When copper nickel iridium telluride (CuNi40IrTe32) (space group Pm) is calculated with r2SCAN meta-GGA (remark: the magnetic order is undecided), the largest local moment is 0.51 μB, the μ_0M is 0.04 T, the magnitude of the spin polarization at the Fermi level is 0.00 % and the energy of the lowest non-ferromagnetic order relative to the ferromagnetic state is -2 meV per magnetic atom.
When potassium zinc tungsten oxide (K4Zn5W6O25) (space group R3) is calculated with r2SCAN meta-GGA, the volume per atom is 20.9 Å³ per atom.
We ran HSE06 hybrid DFT on AcAsSe (space group Pnma) and found that its theoretical direct band gap is 1.05 eV and its theoretical band gap including spin-orbit coupling is 1.02 eV.
We ran r²SCANh on Sb2O3 (space group Pccn) and found that its magnetization M is 0.00 μB/atom.
We ran r²SCAN+U on lutetium bismuth oxide (LuBi3O6) (space group P-1) and found that its theoretical band-gap energy is 2.13 eV.
We ran r²SCAN+U on Cs8Mo3O12(AsO4) (space group P-1) and found that its shear modulus is 9 GPa and its Young's modulus E is 23 GPa.
When Al3As3MgTe (space group Pmc21) is calculated with r2SCAN meta-GGA, the incompressibility is 62 GPa.
We ran r²SCAN, with the LDA for the positron on vanadium tungsten cobalt boride (VW2CoB3) (space group Cmcm) and found that its bulk positron lifetime is 92 ps.
We ran r²SCAN+U on O28SiTi7V8 (space group P1) and found that its volume per atom is 12.0 Å³ per atom.
When the (20-21) surface of LiTa2B6 (space group P6/mmm) is calculated with r2SCAN meta-GGA, the work function is 4.38 eV.
We ran r²SCAN+rVV10 on the Li-Ni-In compound LiNiIn2 (space group Fm-3m) and found that its shear modulus is 48 GPa and its Young's modulus E is 122 GPa.
When barium silver titanium telluride (BaAg2TiTe4) (space group I-42m) is calculated with r²SCAN+rVV10, the volume per atom is 32.5 Å³ per atom.
We ran r2SCAN meta-GGA on the (2 0 1) surface of La-Ir compound La2Ir (space group Pnma) and found that its work function is 2.38 eV.
When Bi4SSe2 (space group R-3m) is calculated with r²SCAN+D4, the magnetization M is 0.00 μB/atom.
We ran r2SCAN meta-GGA on Ca3H4O8Si2V2 (space group I-42d) and found that its largest local moment is 1.33 μB, its μ_0M is 0.00 T and its energy of the lowest non-ferromagnetic order relative to the ferromagnetic state is -1 meV per magnetic atom.
We ran r2SCAN meta-GGA on the (10-10) surface of La-Gd compound LaGd (space group P63/mmc) and found that its work function is 3.13 eV.